We ran DFT (r2SCAN) on Ga3BAs4 (I-42m) and found that its shear modulus μ is 60 GPa and its Young's modulus is 145 GPa.

When Pd4Al9O16 (No. 164) is calculated with DFT (r2SCAN), the shear modulus μ is 97 GPa and the Young's modulus is 250 GPa.

When Hf3Zr3TaOs2 (No. 107) is calculated with DFT (r2SCAN), the shear modulus μ is 65 GPa and the Young's modulus is 168 GPa.

We ran DFT-PBEsol on Sc6Hg2N (No. 225) and found that its shear modulus μ is 59 GPa and its Young's modulus is 146 GPa.

When Ti2ReCo (Fm-3m) is calculated with DFT (r2SCAN), the shear modulus μ is 104 GPa and the Young's modulus is 265 GPa.

When HoNi4Al (Cmmm) is calculated with DFT (r2SCAN), the shear modulus μ is 75 GPa and the Young's modulus is 193 GPa.

We ran r²SCAN+rVV10 on Sr2CaCd2Sb2F4 (No. 139) and found that its shear modulus μ is 21 GPa and its Young's modulus is 57 GPa.

When Ge2Si2O7 (No. 4) is calculated with DFT (r2SCAN), the shear modulus μ is 34 GPa and the Young's modulus is 57 GPa.

We ran DFT (r2SCAN) on L21 Ru2VGe and found that its shear modulus μ is 120 GPa and its Young's modulus is 311 GPa.

We ran DFT-PBEsol on V2W2Os (I4/mmm) and found that its shear modulus μ is 136 GPa and its Young's modulus is 354 GPa.

We ran DFT (r2SCAN) on AlWO4 (C2/m) and found that its shear modulus μ is 154 GPa and its Young's modulus is 387 GPa.

When Ca2SnO4 (No. 55) is calculated with DFT (r2SCAN), the shear modulus μ is 71 GPa and the Young's modulus is 181 GPa.

When MgZr3N (No. 63) is calculated with DFT (r2SCAN), the shear modulus μ is 66 GPa and the Young's modulus is 164 GPa.

When DyTcB2 (No. 62) is calculated with DFT (r2SCAN), the shear modulus μ is 130 GPa and the Young's modulus is 319 GPa.

We ran DFT (r2SCAN) on Hf2Si (No. 140) and found that its shear modulus μ is 109 GPa and its Young's modulus is 263 GPa.

When LuBO3 (No. 176) is calculated with DFT (r2SCAN), the shear modulus μ is 77 GPa and the Young's modulus is 201 GPa.